First-principles data

Compound; System; Method; Remark; Result
4H-SiC:N (P63mc, [N] = 1.3×10²¹ cm⁻³, 2.78% of C sites); periodically repeated neutral dopants, h site coordinated by 4 Si, r2SCAN lattice constants of the pristine host, site symmetry 3m, no SOC; TASK on r²SCAN geometries; "the same calculation in HSE06 missed its lab check; another form is close in energy, and other methods may prefer it"; "EF − E_VBM 3.331 eV; optical effective mass of electrons m*_opt 0.445 m_e; ωp (unscreened) 2.04 eV"
Nb-doped β-Ga2O3 (C2/m, 4.17% of Ga sites substituted, 1.6×10²¹ cm⁻³); periodically repeated neutral dopants, site with 6 O neighbors and point symmetry m, r2SCAN lattice constants of the pristine host, no SOC; HSE06 on r²SCAN geometries; "this method missed its lab check; dopant states pin the Fermi level, so the carrier count is an estimate"; "EF − E_VBM 4.509 eV; optical band gap widening 0.360 eV"
4H-SiC:Sb (P63mc, [Sb] = 3.0×10²¹ cm⁻³, 6.25% of Si sites); neutral dopant in a periodic supercell, quasi-cubic site with 4 C neighbors, undoped r2SCAN lattice parameters, 3m site symmetry, without SOC; r2SCAN meta-GGA; "the same calculation in HSE06 missed its lab check; another form is close in energy, and other methods may prefer it; the Fermi level is uncertain"; EF − E_VBM 3.020 eV
Zr-doped β-Ga2O3 (C2/m, 8.33% of Ga sites substituted, 3.2×10²¹ cm⁻³); periodic neutral impurity centers, 6 O in the first coordination shell, pristine r2SCAN lattice vectors, non-SOC calculation; LAK on r²SCAN geometries; "the same calculation in HSE06 missed its lab check; the Fermi level is uncertain"; "EF − E_VBM 5.175 eV; optical band gap widening 1.942 eV"
tellurium-doped P6₃mc GaN with 2.08% substitution on the nitrogen sublattice (9.2×10²⁰ dopant atoms/cm³); periodic charge-neutral doping, pristine r2SCAN lattice constants, SOC not included; r2SCAN meta-GGA; the same calculation in HSE06 missed its lab check; "EF − E_VBM 3.346 eV; optical band gap widening 1.177 eV; optical effective mass of electrons m*_opt 0.431 m_e; ωp (unscreened) 1.71 eV"
N-substituted 4H-SiC (P63mc, dopant concentration 3.8×10²⁰ cm⁻³, 0.781% of C positions); periodically repeated neutral dopants, h site coordinated by 4 Si, r2SCAN lattice constants of the pristine host, site symmetry 3m, no SOC; TASK on r²SCAN geometries; "the same calculation in HSE06 missed its lab check; another form is close in energy, and other methods may prefer it"; "EF − E_VBM 3.172 eV; optical effective mass of electrons m*_opt 0.406 m_e; ωp (unscreened) 1.13 eV"
GaAs (F-43m) at 6.25% Si occupancy of the Ga site (1.4×10²¹ Si atoms per cm³); periodic charge-neutral doping, pristine r2SCAN lattice constants, SOC not included; HSE06 on r²SCAN geometries; "this method missed its lab check; the sampled k-points may miss some valleys"; "EF − E_VBM 2.061 eV; optical band gap widening 0.818 eV; optical effective mass of electrons m*_opt 0.235 m_e; ωp (unscreened) 2.84 eV"
Zr-doped InGaZnO4 (R3m, 25% of Ga sites substituted, 3.1×10²¹ cm⁻³); crystal with separate Ga and Zn layers, neutral dopants in a periodic supercell, undoped r2SCAN lattice parameters, without SOC; LAK on r²SCAN geometries; "the same calculation in HSE06 missed its lab check; the Fermi level is uncertain"; "EF − E_VBM 4.088 eV; optical band gap widening 2.115 eV"
Si3Ge:P (host space group P-4m2, [P] = 2.5×10²⁰ cm⁻³, 2.08% of Ge sites); neutral dopants arranged periodically in an ordered alloy, fixed undoped r2SCAN cell, without spin-orbit interaction; TASK on r²SCAN geometries; "the same calculation in HSE06 missed its lab check; the sampled k-points may miss some valleys"; "EF − E_VBM 1.020 eV; optical effective mass of electrons m*_opt 0.451 m_e; ωp (unscreened) 0.876 eV"
heavily bromine-doped ZnO (P63mc, 6.25% of the oxygen replaced, 2.6×10²¹ dopant atoms/cm³); periodic charge-neutral doping, pristine r2SCAN lattice constants, SOC not included; HSE06 on r²SCAN geometries; "this method missed its lab check; the Fermi level is uncertain"; "EF − E_VBM 4.025 eV; optical band gap widening 1.750 eV"
P-doped 3C-SiC (F-43m) with 3.7% of the Si sites substituted (1.8×10²¹ cm⁻³); periodic charge-neutral doping, pristine r2SCAN lattice constants, SOC not included; LAK on r²SCAN geometries; the same calculation in HSE06 missed its lab check; "EF − E_VBM 2.752 eV; optical effective mass of electrons m*_opt 0.390 m_e; ωp (unscreened) 2.52 eV"
InAs (F-43m) at 6.25% Sn occupancy of the In site (1.1×10²¹ Sn atoms per cm³); neutral dopant repeated periodically, cell clamped at the dopant-free r2SCAN+rVV10 lattice, SO coupling ignored; LAK on r²SCAN geometries; "the same calculation in HSE06 missed its lab check; the sampled k-points may miss some valleys"; "EF − E_VBM 1.715 eV; optical band gap widening 1.233 eV"
heavily bromine-doped ZnO (P63mc, 2.78% of the oxygen replaced, 1.2×10²¹ dopant atoms/cm³); periodic charge-neutral doping, pristine r2SCAN lattice constants, SOC not included; LAK on r²SCAN geometries; the same calculation in HSE06 missed its lab check; "EF − E_VBM 2.662 eV; optical band gap widening 1.335 eV; optical effective mass of electrons m*_opt 0.468 m_e; ωp (unscreened) 1.86 eV"
Hf-doped InGaZnO4 (R3m, 11.1% of Ga sites substituted, 1.4×10²¹ cm⁻³); crystal with separate Ga and Zn layers, neutral dopants in a periodic supercell, undoped r2SCAN lattice parameters, without SOC; LAK on r²SCAN geometries; the same calculation in HSE06 missed its lab check; "EF − E_VBM 3.359 eV; optical band gap widening 1.392 eV; optical effective mass of electrons m*_opt 0.472 m_e; ωp (unscreened) 2.00 eV"
Ce-doped InGaZnO4 (R3m, 25% of In sites substituted, 3.1×10²¹ cm⁻³); crystal with separate Ga and Zn layers, neutral dopants in a periodic supercell, undoped r2SCAN lattice parameters, without SOC; r2SCAN meta-GGA; "the same calculation in HSE06 missed its lab check; dopant states pin the Fermi level, so the carrier count is an estimate"; "EF − E_VBM 2.887 eV; optical band gap widening 1.146 eV"
Ta-doped SnO2 (P42/mnm, 6.25% of Sn sites substituted, 1.7×10²¹ cm⁻³); periodic charge-neutral doping, pristine r2SCAN lattice constants, SOC not included; r2SCAN meta-GGA; "the same calculation in HSE06 missed its lab check; the Fermi level is uncertain"; "EF − E_VBM 3.390 eV; optical band gap widening 1.840 eV"
Si (Fd-3m) substitutionally doped with 1.5×10²¹ cm⁻³ Bi (3.12 at.%); periodic charge-neutral doping, pristine r2SCAN lattice constants, SOC not included; r2SCAN meta-GGA; the same calculation in HSE06 missed its lab check; "EF − E_VBM 1.051 eV; optical effective mass of electrons m*_opt 0.364 m_e; ωp (unscreened) 2.42 eV"
Sb-doped SnO2 (P42/mnm, 4.17% of Sn sites substituted, 1.1×10²¹ cm⁻³); periodic charge-neutral doping, pristine r2SCAN lattice constants, SOC not included; LAK on r²SCAN geometries; "the same calculation in HSE06 missed its lab check; the Fermi level is uncertain"; "EF − E_VBM 3.303 eV; optical band gap widening 1.301 eV"
germanium-doped P6₃mc ZnO with 2.08% substitution on the zinc sublattice (8.8×10²⁰ dopant atoms/cm³); periodic charge-neutral doping, pristine r2SCAN lattice constants, SOC not included; r2SCAN meta-GGA; "the same calculation in HSE06 missed its lab check; the Fermi level is uncertain"; "EF − E_VBM 2.573 eV; optical band gap widening 1.518 eV"
4H-SiC:As (P63mc, [As] = 1.0×10²¹ cm⁻³, 2.08% of Si sites); neutral dopant in a periodic supercell, quasi-cubic site with 4 C neighbors, undoped r2SCAN lattice parameters, 3m site symmetry, without SOC; LAK on r²SCAN geometries; "the same calculation in HSE06 missed its lab check; another form is close in energy, and other methods may prefer it"; "EF − E_VBM 3.277 eV; optical effective mass of electrons m*_opt 0.466 m_e; ωp (unscreened) 1.73 eV"
ZnO (P63mc) with Ti on 2.78% of the Zn sites (1.2×10²¹ cm⁻³); periodic array of neutral dopants, at the undoped r2SCAN lattice, no spin-orbit coupling; r2SCAN meta-GGA; the same calculation in HSE06 missed its lab check; "EF − E_VBM 2.819 eV; optical band gap widening 1.800 eV; optical effective mass of electrons m*_opt 0.591 m_e; ωp (unscreened) 2.34 eV"
Ge (Fd-3m) substitutionally doped with 1.4×10²¹ cm⁻³ Te (3.12 at.%); periodically repeated neutral dopants, lattice constants fixed at the undoped r2SCAN values, no SOC, L-point conduction band edge; r2SCAN meta-GGA; "the same calculation in HSE06 missed its lab check; the sampled k-points may miss some valleys"; "EF − E_VBM 1.040 eV; optical band gap widening 0.720 eV; optical effective mass of electrons m*_opt 0.249 m_e; ωp (unscreened) 3.89 eV"
R3m-structured InGaZnO4 with 4.9×10²⁰ Si atoms per cubic centimeter in place of 4% of its In atoms; crystal with separate Ga and Zn layers, neutral dopants in a periodic supercell, undoped r2SCAN lattice parameters, without SOC; TASK on r²SCAN geometries; the same calculation in HSE06 missed its lab check; "EF − E_VBM 3.317 eV; optical band gap widening 0.655 eV; optical effective mass of electrons m*_opt 0.372 m_e; ωp (unscreened) 1.35 eV"
Si3Ge (P-4m2) doped with bismuth to 2.5×10²⁰ cm⁻³ (0.694% of the silicon sites); ordered alloy, periodic array of neutral dopants, site beside 2 Si and 2 Ge, at the undoped r2SCAN lattice, site symmetry mm2, no spin-orbit coupling; TASK on r²SCAN geometries; "the same calculation in HSE06 missed its lab check; another form is close in energy, and other methods may prefer it; the sampled k-points may miss some valleys"; "EF − E_VBM 1.031 eV; optical effective mass of electrons m*_opt 0.456 m_e; ωp (unscreened) 0.871 eV"
Br-doped SnO2 (P42/mnm, 3.12% of O sites substituted, 1.7×10²¹ cm⁻³); periodic array of neutral dopants, at the undoped r2SCAN lattice, site symmetry m, no spin-orbit coupling; LAK on r²SCAN geometries; "the same calculation in HSE06 missed its lab check; another form is close in energy, and other methods may prefer it"; "EF − E_VBM 3.702 eV; optical band gap widening 1.749 eV; optical effective mass of electrons m*_opt 0.474 m_e; ωp (unscreened) 2.24 eV"
R3m-structured InGaZnO4 with 7.7×10²⁰ Ta atoms per cubic centimeter in place of 6.25% of its Ga atoms; crystal with separate Ga and Zn layers, neutral dopants in a periodic supercell, undoped r2SCAN lattice parameters, without SOC; TASK on r²SCAN geometries; the same calculation in HSE06 missed its lab check; "EF − E_VBM 3.943 eV; optical band gap widening 1.306 eV; optical effective mass of electrons m*_opt 0.533 m_e; ωp (unscreened) 1.99 eV"
heavily fluorine-doped ZnO (P63mc, 2.78% of the oxygen replaced, 1.2×10²¹ dopant atoms/cm³); periodic charge-neutral doping, pristine r2SCAN lattice constants, SOC not included; LAK on r²SCAN geometries; the same calculation in HSE06 missed its lab check; "EF − E_VBM 2.573 eV; optical band gap widening 1.246 eV; optical effective mass of electrons m*_opt 0.474 m_e; ωp (unscreened) 1.85 eV"
Si3Ge (P-4m2) with P on 1.56% of the Ge sites (1.9×10²⁰ cm⁻³); ordered alloy, periodic array of neutral dopants, at the undoped r2SCAN lattice, no spin-orbit coupling; TASK on r²SCAN geometries; "the same calculation in HSE06 missed its lab check; the sampled k-points may miss some valleys"; "EF − E_VBM 0.997 eV; optical effective mass of electrons m*_opt 0.449 m_e; ωp (unscreened) 0.760 eV"
Nb-doped SnO2 (P42/mnm, 3.12% of Sn sites substituted, 8.6×10²⁰ cm⁻³); periodic charge-neutral doping, pristine r2SCAN lattice constants, SOC not included; TASK on r²SCAN geometries; "the same calculation in HSE06 missed its lab check; dopant states pin the Fermi level, so the carrier count is an estimate"; "EF − E_VBM 3.223 eV; optical band gap widening 0.644 eV"
4H-SiC (P63mc) with N on 2.08% of the C sites (1.0×10²¹ cm⁻³); periodic array of neutral dopants, site beside 4 Si (quasi-cubic), at the undoped r2SCAN lattice, site symmetry 3m, no spin-orbit coupling; HSE06 on r²SCAN geometries; "this method missed its lab check; another form is close in energy, and other methods may prefer it"; "EF − E_VBM 3.421 eV; optical effective mass of electrons m*_opt 0.410 m_e; ωp (unscreened) 1.84 eV"
SnO2 (P42/mnm) with Sb on 6.25% of the Sn sites (1.7×10²¹ cm⁻³); periodic array of neutral dopants, at the undoped r2SCAN lattice, no spin-orbit coupling; r2SCAN meta-GGA; the same calculation in HSE06 missed its lab check; "EF − E_VBM 3.145 eV; optical band gap widening 1.595 eV; optical effective mass of electrons m*_opt 0.452 m_e; ωp (unscreened) 2.29 eV"
fluorine-doped P6₃mc ZnO with 2.08% substitution on the oxygen sublattice (8.8×10²⁰ dopant atoms/cm³); periodic charge-neutral doping, pristine r2SCAN lattice constants, SOC not included; r2SCAN meta-GGA; the same calculation in HSE06 missed its lab check; "EF − E_VBM 2.243 eV; optical band gap widening 1.127 eV; optical effective mass of electrons m*_opt 0.440 m_e; ωp (unscreened) 1.66 eV"